Computed values

1. Fe5USi3 (P4/mmm, No. 123): DFT (PBEsol) (remark: doubtful) bulk modulus 206 GPa
2. Ga4Ta2Sc (I4/mmm, No. 139), lattice parameters set to ScV2Ga4 values: r2SCAN meta-GGA calculated band gap 0.0 eV
3. niobium(IV) selenide (Pa-3, No. 205): vdW-DF3-opt2 bulk modulus 104 GPa [lab value: NbSe2 (P63/mmc): bulk modulus 41 GPa]
4. ZnCoTe2 (P-4m2): DFT-LDA (remark: doubtful: it relaxed to a cell whose proportions differ from the given one's by over 8%) electronic DOS in a window of about ±0.4 eV centered on the Fermi energy 0.977 states/eV per atom, largest local magnetic moment (spin contribution) 0.000 μB
5. Sn2CuAg2 (I4mm, No. 107): HSE06 hybrid DFT formation energy from the elements 0.1 eV per atom
6. CsAuHgTe2 (Cmme): DFT (PBEsol) formation energy from the elements -0.4 eV per atom
7. TaBi2NaO6 (R3, No. 146), R3 ordering, 50% unlike pairs: DFT (PBEsol) average electron effective mass 1.24 m₀
8. NiCuGaAl (F-43m): N12 formation energy from the elements -0.4 eV per atom